Simulation summary

harmonic transition-state theory on RPBE//rev-vdW-DF2 run on the reaction Al(CH3CH(CH2)CH3)2* + ScBr3* → Al(CH3CH(CH2)CH3)2Br* + ScBr2* on Al/Sc-terminated Al3Sc(111) (remark: no saddle was found on the path) finished: log10 k_fwd (s⁻¹ per site, unit coverages) at 200 °C = 2.6, log10 k_fwd (s⁻¹ per site, unit coverages) at 300 °C = 4.6, log10 k_fwd (s⁻¹ per site, unit coverages) at 400 °C = 6.0, log10 of the reverse reaction rate per site in s⁻¹ at unit coverages and 300 °C = 12.7
r2SCAN+rVV10 on rev-vdW-DF2 geometries run on α-quartz SiO2(0001) with 9.7 geminal silanols per nm², ordered monolayer of the aminosilane C16H21NSi (O-H* + R-SiMe2(NMe2) → O-SiMe2R* + HNMe2, R = biphenyl-4-yl), 1.95 molecules per nm², 2 per cell (remark: not checked against measurements) finished: SAM formation energy per molecule vs the unfunctionalized surface and gas-phase precursor (negative if exothermic) = -1.27 eV
HISS + transition-state theory with r2SCAN prefactors run on V_O in amorphous In-Ga-Zn-O (In:Ga:Zn = 4:1:1 at. ratio), model 2 (174 atoms/cell) (remark: a learned potential made the glass; not checked against measurements; corrected for the glass's own relaxation) finished: log10 D (cm²/s) at 100 °C, q = +2 = -22.8, log10 D (cm²/s) at 200 °C, q = +2 = -18.2, log10 D (cm²/s) at 300 °C, q = +2 = -15.2, log10 D (cm²/s) at 400 °C, q = +2 = -13.2
r2SCAN+rVV10 run on HCOOH adsorbed on Si(100)-(2×1) with one NH2 and one H per dimer, all NH2 on the same side of the row, adsorbed as the whole molecule, 0.85 per square nanometre (remark: not checked against measurements; at best metastable, as a reacted form is lower in r2SCAN+rVV10) finished: E_ads (negative for stable adsorption) = -0.68 eV
r2SCAN on HSE06 geometries run on β-trisilicon tetranitride (P63/m), C_Si-Al_Si associate, charge 0, spin 1/2, about C1 symmetry, nucleus: N with 3 Si at 1.74 to 1.75 Å, 2.82 Å from the atom with the most spin (remark: in a test radical the isotropic part was over 25% off the all-electron value) finished: isotropic part of the nitrogen-14 hyperfine tensor = 6.41 MHz, ¹⁴N anisotropic hyperfine constant b (A∥ = a + 2b) = 3.44 MHz
r2SCAN+rVV10 run on cubic MgO (100) slab model (rock salt, Fm-3m, 8 cation layers, no substrate), pristine surface (remark: not checked against measurements) finished: average Bader charge on the cations of cation plane 1, counting inwards from the surface (mean of the two sides) = 1.68 e, average Bader charge on the cations of cation plane 2, counting inwards from the surface (mean of the two sides) = 1.67 e, average Bader charge on the cations of cation plane 3, counting inwards from the surface (mean of the two sides) = 1.67 e, average Bader charge on the cations of cation plane 4, counting inwards from the surface (mean of the two sides) = 1.67 e
PBEsol ΔSCF on r2SCAN+rVV10 geometries run on bare TiSi2 (001) substrate (C54 phase), surface Si atom (bonded to 3 Si and 4 Ti, and to Al of the adsorbate; 0.4 Å below the adsorbate-free surface's top heavy atom) beside intact adsorbed AlCl3, at a coverage of 0.64/nm² (remark: its lab check passed, but had no case like this; the thin slab distorts; the surface is metastable, as it has a lower form; at best metastable, as a reacted form is lower; a bond of the surface opens) finished: binding energy of the Si 2p3/2 photoemission line (zero at the Fermi level, calibrated using one measured line) = 99.14 eV, binding energy offset of the silicon 2p3/2 photoemission peak from the substrate's own peak = -0.02 eV
LAK ΔSCF on r2SCAN geometries run on low-density a-InGaZnO4 model with ρ = 5.24 g·cm⁻³, In atom (with a share of the trapped electrons; neighbours O at 2.16, 2.19, 2.35 and 2.44 Å; nearest metal In at 2.97 Å; 4.5 Å from the defect) at interstitial H (charge -1; as a hydroxyl; nearest metals Zn at 2.5 Å, In at 2.7 Å, Zn at 2.7 Å, Ga at 3.0 Å and Zn at 3.2 Å) (remark: not checked against measurements; a learned potential made the glass; metals trap two of the electrons, and in HSE06 such forms are almost never as stable as charge +1; includes a lasting rearrangement of the glass; without the cell's charged background, about 0.2 eV higher per unit of positive charge) finished: EB(In 3d) − ⟨EB(In 3d, defect-free film)⟩ = -0.61 eV
DFT (r2SCAN) run on H_O (one H on an O site) in amorphous In-Ga-Zn oxide with In:Ga:Zn = 1:4:1, defect charge +1, H lying 2.61 Å from the closest O and bound to Zn at 1.71 and 1.79 Å and to In at 2.32 Å (remark: a learned potential made the glass; this method's wavenumbers just missed their lab check) finished: highest harmonic vibrational frequency of H = 1289 1/cm, q_Bader(H) = -0.47 e
DFT (PBEsol) run on polar orthorhombic (Pca21) HfO2 with Al on 6.25% of the cation sites and Nb on 6.25% of the cation sites, stress-free, one quasi-random Hf28Al2Nb2O64 cell, uniform polarization reversal through the tetragonal structure (remark: not checked against measurements; the tetragonal structure is distorted) finished: activation barrier for ferroelectric switching = 50.9 meV per formula unit, energy difference between the reversed and initial states at fixed dopant positions = 3.5 meV per formula unit, Ps = ΔP/2 along the c axis = 50.1 μC cm⁻²
rev-vdW-DF2 run on surface reaction Ir(CF3C(O)CC(CF3)O)_ads → Ir_ads + CF3C(O)CC(CF3)O_ads on Ir(211) (remark: this method missed its lab check; the barrier may be too low, as DFT didn't follow the whole path) finished: forward activation barrier from the adsorbed reactant = 0.95 eV
r2SCAN+rVV10 run on clean Cu(111), reaction RuO4 → RuO3* + O* at a full inhibitor layer of HCOOH (bound by HCOOH → CHO2* + ½ H2; 6.7 per nm²), 1.48 nm² of surface per supercell (remark: a surface atom is drawn up, over an unknown barrier; an unconfirmed saddle; the inhibitors move aside, over an unknown barrier) finished: partial charge of the reacting Ru atom at the transition state from Bader analysis = 1.89 e, partial charge of the reacting O atom at the transition state from Bader analysis = -1.05 e
HISS run on interstitial H near the interface of nitrided SiO2 on the polar faces of 4H-SiC, 3.5 Å into the amorphous SiO2 from interface 1, the Si face, (0001), of 4H-SiC against nitrided SiO2, bonded to 1 C at charge +1, bonded to 1 Si at charge -1 (remark: one site in one model; its depth differs with its charge; the same calculation in HSE06 missed its lab check) finished: effective correlation energy U (negative for negative-U behavior), charge state 0 = -3.13 eV
r2SCAN + Boltzmann transport with a constant relaxation time run on LiYCu2P2 (P-3m1), r2SCAN-relaxed structure (remark: this method missed its lab check on Hall coefficients for a constant mean free path) finished: ordinary RH (B ∥ a, B → 0, 295 K) = -34.8 ×10⁻¹⁰ m³/C, ordinary weak-field Hall coefficient at 295 K with the field along the c axis (negative for electron-like carriers) = 24.4 ×10⁻¹⁰ m³/C, orientationally averaged weak-field ordinary Hall coefficient at 295 K = -15.1 ×10⁻¹⁰ m³/C
ωB97X-D3(BJ) run on reactant complex of the gas-phase reaction Ru(tmm)(CO)2 + Si(OH)(CH3)(OSiH3)2 → RuH(OSi(CH3)(OSiH3)2)(tmm)(CO)2, singlet; second reactant: a molecular model of a silanol beside a methyl; surface modeled: a low-k organosilicate; tmm: trimethylenemethane finished: MBO of the extra C–Si bond between the two reactants = 0.15, Σq_Hirshfeld (atoms of reactant 1) = 0.14 e
hybrid DFT (HSE06) run on missing O atom near the interface of amorphous HfO2 with amorphous Al2O3, 4.1 Å deep in the a-HfO2 layer measured from interface 2, bonded to 3 Hf (remark: one site in one model; the glass itself may hold the carrier; a lower structure may be missing; this method missed its lab check; includes rebonding) finished: optical (vertical) transition level ε_opt(+2→+1) with respect to the valence band maximum of amorphous HfO2 = 5.54 eV, relaxation energy after the vertical transition from charge +2 to +1 = 0.75 eV, optical (vertical) transition level ε_opt(+1→+2) with respect to the valence band maximum of amorphous HfO2 = 3.53 eV, relaxation energy after the vertical transition from charge +1 to +2 = 1.26 eV, mass-weighted displacement ΔQ between charge states +2 and +1 = 7.3 amu^½ Å
rev-vdW-DF2//r2SCAN+rVV10 run on (2×1)-reconstructed Si0.5Ge0.5(100) with each dimer atom capped by one H, PH3 adsorbed, 1.22 nm² of surface per supercell (remark: not checked against measurements; one random arrangement of the alloy) finished: molecular E_ads, negative for exothermic adsorption = -0.22 eV
transition-state theory on HSE06-D3(BJ)//r2SCAN+rVV10 run on amorphous Al2O3 with 7.2 OH per nm², benzenethiol adsorbed, 1.11 nm² cell (remark: not checked against measurements; one patch of a glass that a learned potential made; the slab has a lower form) finished: activation energy of non-dissociative desorption at 250 °C (Arrhenius) = 1.09 eV, base-10 logarithm of the rate constant for desorption of the intact molecule in s⁻¹ at 150 °C = 4.5, base-10 logarithm of the rate constant for desorption of the intact molecule in s⁻¹ at 250 °C = 7.0, base-10 logarithm of the rate constant for desorption of the intact molecule in s⁻¹ at 350 °C = 8.7, base-10 logarithm of the rate constant for desorption of the intact molecule in s⁻¹ at 450 °C = 9.9
LAK run on beta-elemental thallium, r2SCAN-relaxed structure (remark: the lattice has imaginary phonons at 295 K in one or more functionals) finished: resistivity–mean free path product, constant-λ approximation = 9.74 ×10⁻¹⁶ Ω m²
ωB97M-V//ωB97X-D3(BJ) run on the gas-phase dissociation Rh(NH2)⁻ → Rh + NH2⁻ (remark: not checked against measurements; spin-contaminated; a ground state's spin is unsure; an atom's spin-orbit lowering may be too small) finished: dissociation energy D_0 = 2.74 eV
ωB97M-V//r2SCAN+rVV10 with a CCSD(T) cluster correction run on otherwise H-covered (0001) surface of 4H-SiC, reaction SiHCl(g) → SiHCl* (addition to dangling bonds; one Si atom bonds to the bare site) at a bare Si atom, H on an adjacent Si, 0.98 nm² surface cell (remark: not checked against measurements) finished: reaction energy ΔE, separated reactants → product = -2.16 eV
RPBE on rescaled r2SCAN geometries run on titanium monoaluminide (TiAl) (P4/mmm), V_Ti–O complex, 2 Al and 3 Ti around the oxygen atom (remark: not checked against measurements; run without spin, though r2SCAN would give the crystal moments) finished: interstitial O–vacancy binding energy without zero-point correction (positive = attractive) = 0.45 eV, O–vacancy binding energy (relative to interstitial O, positive for attraction, with r2SCAN ZPE correction) = 0.47 eV
r2SCAN+rVV10 run on amorphous SiO_x (x = 1.5) in a supercell of composition Si44O66, reaction Si-Si + H2O → Si-OH + H-Si of one molecule with one Si-Si bond, at one 2.42 Å bond picked for a low transition state and for a low product, with the attacked Si bonded to 2 O and 2 Si, and the leaving Si to 2 O and 2 Si at angles of 102°, 111° and 117° to the bond (remark: the glass is a bond-switching model) finished: ΔZPE of the pre-reaction complex (vs. free molecule + bare glass) = 0.10 eV, ZPE correction to the TS energy (relative to the gas-phase molecule and the empty glass) = -0.05 eV, zero-point energy correction to the reaction energy (relative to the free gas and the empty glass) = 0.06 eV
LAK on r2SCAN geometries run on amorphous Ga2O3, O atom (bonded to 3 Ga at 1.84 to 1.91 Å), defect-free, quenched sample 4 (remark: such values missed their lab check; a learned potential made the glass) finished: nuclear quadrupole coupling constant C_Q of ¹⁷O = 6.85 MHz